Computed values

When V₂Zr₂CN₃ in Pm is calculated with r2SCAN, the formation energy is -1.33 eV/atom.